Relaxed structures from a DFT study of interstitial S at the 1/2⟨110⟩ edge dislocation in Al (Fm-3m)

They can include metastable forms and reference structures, such as a clean host or a free molecule. Learned potentials proposed many of the starting structures, and made any amorphous part.

The defect in the dipole's cell (Al744S), relaxed in PBEsol with the first 506 atoms held:
745
Lattice="44.2214 0 0 0.0733 27.8419 2.4589 0 0 9.8355" pbc="T T T"
Al 5.705 1.381 0.748
Al 17.616 1.38 0.744
Al 8.663 1.494 0.717
Al 11.652 1.538 0.703
Al 14.649 1.497 0.713
Al 23.516 1.069 0.798
Al 44.054 1.094 0.795
Al 2.763 1.239 0.775
Al 20.571 1.227 0.774
Al 29.549 7.71 0.784
Al 32.38 7.662 0.786
Al 35.214 7.672 0.785
Al 38.047 7.735 0.78
Al 26.724 7.805 0.781
Al 40.875 7.838 0.775
Al 23.913 7.932 0.781
Al 43.688 7.966 0.775
Al 2.254 8.104 0.787
Al 21.132 8.079 0.795
Al 18.395 8.247 0.841
Al 4.997 8.258 0.827
Al 7.69 8.405 0.917
Al 15.707 8.394 0.939
Al 10.361 8.413 1.019
Al 13.035 8.398 1.031
Al 7.086 3.719 1.524
Al 16.238 3.718 1.517
Al 10.112 3.793 1.476
Al 13.195 3.79 1.47
Al 25.085 3.265 1.61
Al 42.499 3.298 1.605
Al 1.188 3.435 1.587
Al 22.164 3.411 1.589
Al 4.118 3.578 1.564
Al 19.221 3.568 1.561
Al 30.992 10.008 1.591
Al 33.796 9.988 1.591
Al 36.602 10.023 1.591
Al 28.193 10.083 1.593
Al 39.405 10.11 1.591
Al 25.406 10.202 1.598
Al 42.198 10.234 1.595
Al 0.751 10.38 1.605
Al 22.637 10.352 1.61
Al 3.505 10.539 1.625
Al 19.889 10.521 1.634
Al 22.864 17.443 1.628
Al 0.529 17.454 1.637
Al 3.306 17.599 1.646
Al 20.097 17.596 1.641
Al 6.101 17.719 1.649
Al 17.312 17.719 1.646
Al 8.904 17.8 1.65
Al 11.71 17.828 1.65
Al 14.514 17.8 1.649
Al 6.241 10.697 1.658
Al 17.155 10.689 1.668
Al 8.977 10.79 1.696
Al 11.7 10.8 1.716
Al 14.421 10.78 1.704
Al 11.655 6.036 2.095
Al 8.524 6.027 2.199
Al 14.783 6.018 2.173
Al 5.454 5.922 2.335
Al 17.883 5.912 2.322
Al 32.364 5.342 2.441
Al 29.497 5.393 2.436
Al 35.23 5.352 2.439
Al 38.097 5.42 2.431
Al 26.625 5.492 2.425
Al 40.967 5.527 2.42
Al 23.745 5.62 2.411
Al 43.842 5.652 2.407
Al 2.512 5.784 2.388
Al 20.845 5.761 2.386
Al 26.855 12.482 2.41
Al 40.745 12.508 2.413
Al 24.095 12.63 2.425
Al 43.51 12.657 2.426
Al 2.047 12.819 2.445
Al 21.346 12.799 2.448
Al 1.468 26.739 2.443
Al 22.008 26.727 2.445
Al 4.394 26.88 2.424
Al 19.069 26.879 2.423
Al 7.321 27.003 2.404
Al 16.133 27.007 2.401
Al 4.802 12.976 2.467
Al 18.598 12.964 2.473
Al 7.563 13.094 2.491
Al 10.326 13.146 2.512
Al 13.083 13.143 2.515
Al 15.841 13.085 2.497
Al 1.818 19.867 2.466
Al 21.592 19.866 2.459
Al 4.633 19.992 2.464
Al 18.784 19.995 2.46
Al 7.463 20.091 2.46
Al 10.297 20.148 2.455
Al 13.13 20.15 2.454
Al 15.961 20.096 2.456
Al 22.045 1.147 3.245
Al 1.297 1.166 3.244
Al 4.233 1.311 3.221
Al 19.095 1.305 3.219
Al 7.181 1.444 3.191
Al 16.135 1.446 3.186
Al 10.153 1.526 3.166
Al 13.155 1.528 3.164
Al 30.964 7.679 3.245
Al 33.797 7.66 3.245
Al 36.631 7.697 3.241
Al 28.135 7.753 3.241
Al 39.463 7.782 3.236
Al 25.316 7.866 3.239
Al 42.284 7.9 3.233
Al 0.865 8.034 3.237
Al 22.517 8.003 3.244
Al 3.632 8.179 3.261
Al 19.757 8.16 3.271
Al 6.349 8.34 3.325
Al 17.047 8.333 3.343
Al 0.611 15.098 3.266
Al 22.78 15.08 3.26
Al 20.027 15.244 3.281
Al 3.373 15.255 3.282
Al 6.145 15.385 3.292
Al 17.263 15.379 3.293
Al 8.927 15.467 3.3
Al 11.709 15.494 3.305
Al 14.488 15.464 3.302
Al 3.112 22.243 3.283
Al 20.329 22.245 3.282
Al 5.983 22.359 3.272
Al 8.851 22.444 3.263
Al 14.583 22.448 3.261
Al 17.453 22.364 3.269
Al 11.717 22.477 3.258
Al 9.027 8.428 3.433
Al 11.697 8.394 3.499
Al 14.37 8.41 3.452
Al 11.652 3.796 3.923
Al 2.65 3.506 4.036
Al 20.697 3.488 4.035
Al 17.735 3.647 4
Al 5.596 3.651 4.005
Al 8.59 3.769 3.958
Al 14.726 3.768 3.95
Al 32.394 9.991 4.05
Al 35.199 9.999 4.049
Al 38.005 10.061 4.05
Al 26.541 3.199 4.078
Al 41.047 3.233 4.072
Al 23.627 3.337 4.059
Al 43.952 3.366 4.055
Al 29.592 10.04 4.051
Al 26.798 10.138 4.054
Al 40.803 10.168 4.051
Al 24.019 10.274 4.062
Al 43.587 10.305 4.057
Al 21.261 10.434 4.079
Al 2.13 10.458 4.072
Al 4.874 10.62 4.099
Al 18.521 10.609 4.109
Al 15.787 10.747 4.146
Al 7.609 10.757 4.136
Al 1.915 17.529 4.102
Al 21.483 17.522 4.095
Al 4.702 17.663 4.107
Al 18.706 17.662 4.103
Al 7.502 17.765 4.108
Al 10.307 17.821 4.109
Al 13.113 17.821 4.108
Al 15.914 17.766 4.107
Al 1.567 24.467 4.101
Al 21.895 24.46 4.102
Al 4.472 24.598 4.084
Al 18.979 24.6 4.082
Al 7.372 24.71 4.068
Al 16.072 24.715 4.065
Al 10.271 24.779 4.057
Al 13.17 24.782 4.056
Al 10.341 10.801 4.169
Al 13.059 10.794 4.173
Al 10.096 6.039 4.586
Al 13.213 6.032 4.57
Al 6.968 5.985 4.738
Al 16.353 5.978 4.715
Al 19.376 5.836 4.822
Al 3.973 5.853 4.828
Al 11.724 27.094 4.846
Al 33.797 5.339 4.899
Al 28.062 5.438 4.89
Al 30.931 5.361 4.898
Al 36.663 5.38 4.894
Al 39.532 5.47 4.885
Al 25.187 5.554 4.878
Al 42.403 5.588 4.873
Al 1.063 5.718 4.858
Al 22.299 5.689 4.859
Al 25.473 12.552 4.875
Al 42.129 12.58 4.878
Al 0.669 12.738 4.894
Al 22.72 12.714 4.894
Al 3.424 12.899 4.914
Al 19.973 12.884 4.919
Al 6.181 13.042 4.938
Al 17.221 13.032 4.944
Al 3.223 19.931 4.925
Al 20.191 19.933 4.919
Al 6.047 20.046 4.921
Al 17.374 20.05 4.917
Al 8.88 20.126 4.916
Al 14.546 20.129 4.914
Al 11.713 20.156 4.913
Al 23.481 26.648 4.915
Al 44.226 26.667 4.911
Al 2.931 26.811 4.892
Al 20.538 26.804 4.893
Al 5.857 26.946 4.872
Al 17.601 26.947 4.871
Al 8.787 27.05 4.854
Al 14.664 27.054 4.852
Al 8.945 13.128 4.961
Al 14.462 13.121 4.967
Al 11.705 13.151 4.976
Al 8.663 1.494 5.635
Al 11.652 1.538 5.621
Al 14.649 1.497 5.631
Al 23.516 1.069 5.716
Al 44.054 1.094 5.713
Al 2.763 1.239 5.692
Al 20.571 1.227 5.692
Al 5.705 1.381 5.666
Al 17.616 1.38 5.662
Al 29.549 7.71 5.702
Al 32.38 7.662 5.704
Al 35.214 7.672 5.702
Al 38.047 7.735 5.698
Al 26.724 7.805 5.698
Al 40.875 7.838 5.693
Al 23.913 7.932 5.698
Al 43.688 7.966 5.693
Al 2.254 8.104 5.704
Al 21.132 8.079 5.712
Al 4.997 8.258 5.745
Al 24.154 14.994 5.707
Al 43.454 15.017 5.716
Al 1.99 15.178 5.734
Al 21.405 15.164 5.73
Al 4.758 15.325 5.746
Al 18.647 15.317 5.747
Al 1.674 22.179 5.749
Al 21.772 22.178 5.749
Al 4.548 22.304 5.736
Al 18.89 22.308 5.734
Al 7.418 22.407 5.726
Al 16.018 22.412 5.723
Al 10.284 22.468 5.719
Al 13.15 22.47 5.718
Al 18.395 8.247 5.759
Al 7.69 8.405 5.835
Al 7.536 15.433 5.756
Al 15.876 15.428 5.757
Al 10.318 15.488 5.762
Al 13.099 15.486 5.763
Al 10.361 8.413 5.937
Al 13.035 8.397 5.948
Al 15.707 8.394 5.856
Al 7.086 3.719 6.442
Al 16.238 3.718 6.435
Al 10.112 3.792 6.393
Al 13.195 3.789 6.388
Al 25.085 3.265 6.528
Al 42.499 3.298 6.522
Al 1.188 3.435 6.505
Al 22.164 3.411 6.507
Al 4.118 3.578 6.481
Al 19.221 3.568 6.479
Al 30.992 10.008 6.509
Al 33.796 9.988 6.508
Al 36.602 10.023 6.508
Al 28.193 10.083 6.511
Al 39.405 10.11 6.509
Al 25.406 10.202 6.516
Al 42.198 10.234 6.512
Al 0.751 10.38 6.522
Al 22.637 10.352 6.528
Al 3.505 10.539 6.543
Al 22.864 17.443 6.545
Al 20.435 24.532 6.55
Al 5.922 24.658 6.534
Al 17.525 24.662 6.532
Al 8.822 24.752 6.52
Al 11.72 24.79 6.514
Al 14.621 24.756 6.518
Al 19.889 10.521 6.552
Al 6.241 10.697 6.576
Al 17.155 10.689 6.586
Al 8.977 10.79 6.614
Al 11.7 10.8 6.634
Al 14.421 10.78 6.622
Al 0.529 17.454 6.555
Al 3.306 17.599 6.564
Al 20.097 17.596 6.559
Al 6.101 17.719 6.567
Al 17.312 17.719 6.564
Al 8.904 17.8 6.567
Al 11.71 17.828 6.567
Al 14.514 17.8 6.566
Al 3.02 24.534 6.551
Al 11.655 6.036 7.013
Al 8.525 6.027 7.116
Al 14.782 6.018 7.09
Al 17.883 5.912 7.24
Al 38.097 5.42 7.349
Al 26.625 5.492 7.343
Al 40.967 5.527 7.338
Al 23.745 5.62 7.328
Al 43.842 5.652 7.325
Al 2.512 5.784 7.306
Al 20.845 5.761 7.304
Al 5.454 5.922 7.253
Al 26.855 12.481 7.327
Al 40.745 12.508 7.331
Al 24.095 12.63 7.343
Al 43.51 12.657 7.344
Al 4.394 26.88 7.342
Al 19.069 26.879 7.341
Al 7.321 27.003 7.321
Al 16.133 27.007 7.319
Al 10.255 27.081 7.307
Al 13.195 27.084 7.307
Al 32.364 5.342 7.358
Al 29.497 5.393 7.354
Al 35.23 5.352 7.356
Al 2.047 12.819 7.362
Al 21.346 12.799 7.365
Al 4.802 12.976 7.385
Al 18.598 12.964 7.391
Al 7.563 13.094 7.408
Al 10.326 13.146 7.43
Al 13.083 13.143 7.433
Al 15.841 13.085 7.415
Al 1.818 19.867 7.383
Al 21.592 19.866 7.376
Al 4.633 19.992 7.382
Al 18.784 19.995 7.377
Al 7.463 20.091 7.377
Al 10.297 20.148 7.373
Al 13.13 20.15 7.372
Al 15.961 20.096 7.374
Al 1.468 26.739 7.361
Al 22.008 26.727 7.363
Al 4.233 1.311 8.139
Al 19.095 1.305 8.136
Al 7.181 1.444 8.108
Al 16.135 1.446 8.104
Al 10.153 1.526 8.083
Al 13.154 1.528 8.081
Al 22.045 1.147 8.163
Al 1.297 1.166 8.161
Al 30.964 7.68 8.162
Al 33.797 7.66 8.162
Al 36.631 7.697 8.159
Al 28.135 7.753 8.158
Al 39.463 7.782 8.153
Al 25.316 7.866 8.156
Al 42.284 7.9 8.15
Al 0.865 8.034 8.155
Al 22.518 8.003 8.161
Al 3.632 8.179 8.178
Al 19.757 8.159 8.188
Al 6.349 8.34 8.242
Al 0.611 15.098 8.184
Al 22.78 15.08 8.178
Al 20.027 15.244 8.198
Al 3.373 15.255 8.199
Al 6.145 15.385 8.21
Al 17.263 15.379 8.211
Al 8.927 15.467 8.218
Al 11.709 15.494 8.223
Al 14.488 15.464 8.22
Al 3.112 22.243 8.201
Al 20.329 22.245 8.2
Al 5.983 22.359 8.19
Al 8.851 22.444 8.18
Al 14.583 22.448 8.178
Al 17.453 22.364 8.187
Al 11.717 22.477 8.176
Al 17.047 8.334 8.26
Al 9.026 8.428 8.35
Al 11.697 8.394 8.416
Al 14.37 8.41 8.369
Al 11.652 3.796 8.841
Al 17.735 3.647 8.917
Al 5.597 3.651 8.922
Al 8.59 3.769 8.875
Al 14.726 3.768 8.867
Al 26.541 3.199 8.996
Al 41.047 3.233 8.989
Al 23.627 3.337 8.976
Al 43.952 3.366 8.972
Al 2.649 3.506 8.953
Al 20.697 3.488 8.953
Al 29.592 10.04 8.968
Al 32.394 9.991 8.967
Al 35.199 9.999 8.967
Al 26.798 10.138 8.971
Al 38.005 10.061 8.967
Al 40.803 10.168 8.969
Al 24.019 10.274 8.979
Al 43.587 10.305 8.975
Al 21.261 10.434 8.996
Al 2.13 10.458 8.99
Al 4.874 10.62 9.017
Al 18.522 10.609 9.026
Al 1.915 17.529 9.019
Al 21.483 17.522 9.012
Al 4.702 17.663 9.024
Al 18.706 17.662 9.021
Al 7.502 17.765 9.025
Al 10.307 17.821 9.026
Al 13.113 17.821 9.025
Al 15.914 17.766 9.024
Al 1.567 24.467 9.018
Al 21.895 24.46 9.019
Al 4.472 24.598 9.001
Al 18.979 24.6 8.999
Al 7.372 24.71 8.985
Al 16.072 24.715 8.983
Al 10.271 24.779 8.975
Al 13.17 24.782 8.974
Al 15.787 10.747 9.063
Al 7.609 10.757 9.053
Al 10.341 10.801 9.086
Al 13.059 10.794 9.09
Al 10.095 6.039 9.503
Al 13.213 6.032 9.488
Al 16.352 5.978 9.631
Al 19.376 5.836 9.739
Al 3.973 5.853 9.745
Al 6.968 5.985 9.654
Al 33.797 5.339 9.816
Al 28.062 5.438 9.807
Al 30.931 5.361 9.815
Al 36.663 5.38 9.811
Al 39.532 5.47 9.802
Al 25.187 5.554 9.795
Al 42.403 5.588 9.79
Al 1.063 5.718 9.775
Al 22.299 5.689 9.777
Al 25.473 12.552 9.792
Al 42.129 12.58 9.795
Al 0.669 12.738 9.811
Al 22.72 12.714 9.812
Al 3.424 12.899 9.832
Al 19.973 12.884 9.837
Al 3.223 19.932 9.842
Al 20.191 19.933 9.836
Al 6.047 20.046 9.838
Al 17.374 20.05 9.834
Al 8.88 20.126 9.833
Al 14.546 20.129 9.831
Al 11.713 20.156 9.83
Al 23.481 26.648 9.833
Al 44.226 26.667 9.828
Al 2.931 26.811 9.81
Al 20.538 26.804 9.81
Al 5.857 26.946 9.79
Al 17.601 26.948 9.788
Al 8.787 27.05 9.771
Al 11.724 27.094 9.764
Al 14.664 27.054 9.77
Al 6.181 13.042 9.855
Al 17.221 13.032 9.861
Al 8.945 13.128 9.878
Al 14.462 13.122 9.884
Al 11.705 13.151 9.893
Al 24.154 14.994 10.624
Al 43.454 15.017 10.633
Al 21.405 15.164 10.648
Al 7.418 22.407 10.643
Al 16.018 22.412 10.64
Al 10.284 22.468 10.636
Al 13.15 22.47 10.635
Al 1.99 15.178 10.651
Al 4.758 15.325 10.664
Al 18.647 15.317 10.664
Al 7.536 15.433 10.673
Al 15.876 15.428 10.674
Al 10.318 15.488 10.68
Al 13.099 15.486 10.681
Al 1.674 22.179 10.666
Al 21.772 22.178 10.667
Al 4.548 22.304 10.654
Al 18.89 22.308 10.651
Al 17.525 24.662 11.449
Al 8.822 24.751 11.437
Al 11.72 24.79 11.431
Al 14.621 24.756 11.435
Al 3.02 24.534 11.468
Al 20.435 24.532 11.468
Al 5.922 24.658 11.452
Al 10.255 27.081 12.225
Al 13.195 27.084 12.224
Al 32.332 0.7 0.836
Al 35.256 0.713 0.834
Al 29.386 0.807 0.829
Al 38.197 0.832 0.821
Al 26.451 0.932 0.814
Al 41.127 0.962 0.807
Al 30.904 3.047 1.631
Al 33.796 3.02 1.633
Al 27.996 3.145 1.624
Al 36.689 3.067 1.627
Al 39.594 3.175 1.617
Al 33.803 16.934 1.576
Al 31.077 16.994 1.572
Al 36.534 17.003 1.583
Al 28.347 17.119 1.592
Al 39.262 17.146 1.604
Al 25.613 17.28 1.612
Al 41.998 17.302 1.623
Al 35.132 19.337 2.308
Al 32.471 19.358 2.297
Al 32.403 12.308 2.409
Al 35.191 12.314 2.409
Al 29.621 12.368 2.405
Al 37.975 12.386 2.407
Al 29.812 19.403 2.376
Al 37.795 19.432 2.402
Al 27.119 19.565 2.424
Al 40.499 19.589 2.437
Al 24.376 19.714 2.452
Al 43.251 19.728 2.459
Al 33.868 26.208 2.513
Al 30.853 26.317 2.502
Al 36.869 26.334 2.491
Al 27.888 26.445 2.476
Al 39.829 26.471 2.468
Al 24.938 26.585 2.465
Al 42.771 26.608 2.459
Al 33.8 14.617 3.215
Al 31.032 14.658 3.216
Al 36.568 14.669 3.221
Al 28.274 14.767 3.222
Al 39.327 14.788 3.231
Al 25.527 14.915 3.24
Al 42.079 14.938 3.25
Al 30.873 0.737 3.284
Al 33.794 0.701 3.286
Al 36.716 0.761 3.279
Al 27.917 0.869 3.282
Al 39.664 0.897 3.275
Al 24.979 1.002 3.264
Al 42.594 1.029 3.26
Al 28.955 21.839 3.319
Al 38.747 21.862 3.302
Al 26.06 21.971 3.303
Al 41.618 21.989 3.295
Al 0.258 22.113 3.291
Al 23.188 22.104 3.292
Al 35.829 21.718 3.537
Al 31.951 21.722 3.656
Al 32.438 16.95 4.017
Al 29.709 17.044 4.042
Al 35.17 16.956 4.024
Al 32.352 3.024 4.089
Al 35.24 3.034 4.086
Al 29.455 3.088 4.084
Al 38.139 3.116 4.078
Al 37.897 17.068 4.052
Al 26.982 17.201 4.061
Al 40.627 17.224 4.071
Al 24.242 17.361 4.08
Al 43.372 17.377 4.089
Al 33.887 23.839 4.149
Al 27.726 24.186 4.134
Al 39.973 24.212 4.125
Al 24.796 24.32 4.115
Al 42.894 24.339 4.111
Al 30.678 24.058 4.19
Al 37.018 24.081 4.177
Al 33.798 19.322 4.711
Al 31.144 19.315 4.809
Al 36.457 19.336 4.83
Al 31.01 12.33 4.863
Al 33.797 12.302 4.866
Al 36.585 12.342 4.865
Al 28.234 12.419 4.866
Al 39.364 12.441 4.869
Al 28.469 19.487 4.864
Al 39.146 19.511 4.879
Al 25.753 19.642 4.9
Al 41.871 19.659 4.91
Al 0.422 19.795 4.923
Al 22.988 19.787 4.914
Al 38.361 26.406 4.943
Al 26.409 26.516 4.93
Al 41.304 26.542 4.922
Al 32.383 26.211 4.955
Al 35.35 26.236 4.956
Al 29.357 26.382 4.956
Al 32.329 0.722 5.748
Al 35.258 0.734 5.744
Al 29.397 0.799 5.738
Al 38.19 0.825 5.733
Al 26.448 0.936 5.733
Al 41.129 0.964 5.727
Al 32.413 14.626 5.667
Al 35.187 14.631 5.671
Al 29.649 14.7 5.676
Al 37.952 14.718 5.683
Al 26.899 14.838 5.69
Al 40.703 14.861 5.7
Al 30.287 21.743 5.807
Al 37.384 21.768 5.778
Al 27.464 21.906 5.769
Al 40.21 21.926 5.756
Al 24.614 22.037 5.757
Al 43.055 22.05 5.754
Al 33.905 21.685 6.005
Al 27.997 3.144 6.54
Al 30.903 3.052 6.549
Al 36.69 3.071 6.544
Al 39.593 3.175 6.533
Al 33.804 16.922 6.461
Al 31.068 16.973 6.495
Al 36.54 16.987 6.504
Al 28.345 17.121 6.51
Al 39.264 17.144 6.521
Al 25.612 17.279 6.531
Al 41.999 17.298 6.541
Al 33.796 3.023 6.552
Al 32.277 23.919 6.612
Al 35.446 23.951 6.625
Al 29.193 24.124 6.63
Al 38.509 24.144 6.613
Al 26.251 24.257 6.585
Al 41.443 24.278 6.577
Al 0.124 24.404 6.567
Al 23.342 24.392 6.571
Al 32.493 19.262 7.199
Al 35.116 19.265 7.216
Al 32.401 12.306 7.322
Al 35.193 12.312 7.324
Al 29.62 12.367 7.323
Al 37.977 12.384 7.325
Al 29.812 19.397 7.296
Al 37.799 19.425 7.311
Al 27.113 19.56 7.345
Al 40.508 19.581 7.357
Al 24.372 19.713 7.368
Al 43.256 19.727 7.378
Al 30.879 26.293 7.402
Al 33.863 26.258 7.392
Al 36.851 26.319 7.399
Al 27.878 26.45 7.404
Al 39.836 26.474 7.394
Al 24.94 26.587 7.381
Al 42.769 26.609 7.376
Al 33.8 14.61 8.124
Al 31.028 14.654 8.13
Al 36.572 14.664 8.137
Al 28.272 14.767 8.143
Al 33.794 0.712 8.22
Al 30.851 0.76 8.211
Al 36.735 0.779 8.206
Al 27.919 0.866 8.193
Al 39.662 0.896 8.187
Al 24.979 1.004 8.184
Al 42.595 1.03 8.179
Al 39.33 14.788 8.152
Al 25.526 14.914 8.158
Al 42.08 14.937 8.168
Al 31.699 21.653 8.17
Al 35.998 21.657 8.161
Al 38.805 21.851 8.237
Al 26.043 21.969 8.227
Al 41.632 21.988 8.22
Al 0.26 22.114 8.211
Al 23.186 22.104 8.213
Al 28.883 21.826 8.263
Al 32.437 16.923 8.94
Al 35.171 16.926 8.947
Al 32.35 3.025 9.013
Al 35.244 3.036 9.01
Al 29.449 3.095 9.004
Al 38.142 3.121 8.998
Al 29.709 17.043 8.957
Al 37.899 17.067 8.967
Al 26.983 17.199 8.979
Al 40.626 17.222 8.991
Al 24.241 17.359 8.998
Al 43.373 17.375 9.008
Al 24.8 24.321 9.034
Al 42.891 24.34 9.029
Al 30.746 24.044 9.08
Al 33.862 24.124 9.114
Al 36.967 24.06 9.069
Al 27.724 24.192 9.061
Al 39.975 24.215 9.052
S 33.849 21.729 9.269
Al 33.805 19.23 9.706
Al 31.153 19.326 9.716
Al 36.46 19.336 9.739
Al 31.01 12.329 9.782
Al 33.797 12.304 9.784
Al 36.585 12.341 9.784
Al 28.234 12.421 9.784
Al 39.364 12.443 9.786
Al 28.475 19.478 9.782
Al 39.141 19.508 9.801
Al 25.751 19.639 9.817
Al 41.873 19.658 9.828
Al 0.423 19.795 9.841
Al 22.988 19.786 9.834
Al 41.307 26.545 9.843
Al 32.343 26.292 9.89
Al 35.384 26.304 9.881
Al 29.373 26.374 9.861
Al 38.348 26.397 9.853
Al 26.405 26.52 9.852
Al 32.415 14.627 10.592
Al 35.185 14.632 10.596
Al 29.653 14.708 10.595
Al 37.948 14.726 10.602
Al 26.9 14.838 10.609
Al 40.702 14.861 10.618
Al 37.221 21.78 10.743
Al 27.523 21.902 10.699
Al 40.166 21.926 10.684
Al 24.627 22.037 10.677
Al 43.046 22.051 10.673
Al 30.526 21.767 10.796
Al 29.211 24.112 11.514
Al 38.496 24.139 11.507
Al 26.258 24.252 11.502
Al 41.437 24.275 11.495
Al 0.122 24.403 11.483
Al 23.342 24.391 11.486
Al 33.836 21.775 11.607
Al 32.208 23.999 11.596
Al 35.514 24.001 11.57
